Calculated properties

compound & symmetry & case & functional & remark & result \\
\hline
TiSn$_{2}$S$_{4}$Se$_{2}$ & Cm & on the lattice of ZrSn2S4Se2 & MGGAC & - & calculated E$_{g}$ 0.9 eV \\
Sc3N & R-3c & -1.5% biaxial strain in the (10-10) plane & r²SCAN & - & average volume per atom 18 Å3/atom \\
NbCo$_{2}$B$_{4}$ & Immm & - & RPA@r²SCAN & - & formation energy -0.5 eV atom⁻¹ \\
Fe$_{2}$Ni$_{9}$Si & P4/mmm & - & MACE-MPA-0 (machine-learned potential) & without LO-TO splitting & highest Γ-point phonon frequency 277 cm-1 \\
Ca$_{2}$PI & P3m1 & - & AM05 & - & formation energy -1.4 eV atom⁻¹ \\
In$_{4}$Ga$_{2}$Te$_{3}$Se$_{3}$ & P3m1 & -1.2% biaxial strain in the (0001) plane & PET-MAD-S 1.6+D3(BJ) (machine-learned potential) & - & ΔE vs. the undeformed cell 2.266 meV atom⁻¹; average in-plane normal stress (+ tensile, − compressive) -0.996 GPa \\
Lu$_{3}$CuO$_{6}$ & P$\bar{1}$ & -1.5% uniaxial strain along [010] & HSE & - & calculated minimum vertical band gap 2.301 eV \\
Sb$_{2}$AlNAs$_{2}$ & P$\bar{3}$m1 & - & HSE & doubtful: it includes the strain energy of another functional's geometry & formation energy 0.4 eV atom⁻¹ \\
Hf$_{5}$Pt$_{4}$Au & P4/mmm & - & GGA-PBEsol & - & formation energy -0.9 eV atom⁻¹ \\
Ti$_{5}$Ni$_{6}$Al & Immm & - & HSE12 & - & electronic DOS in a window of about ±0.4 eV centered on the Fermi energy 0.445 states/eV per atom \\
Mn$_{2}$Fe$_{3}$Ga$_{4}$ & P$\bar{3}$m1 & at 12 GPa & GGA-PBEsol & - & net spin moment 0.8 Bohr magnetons per atom \\
SrSnZnSb$_{2}$ & Cmc2$_{1}$ & - & TPSS & - & electronic DOS in a window of about ±0.2 eV centered on the Fermi energy 0.118 states/eV per atom \\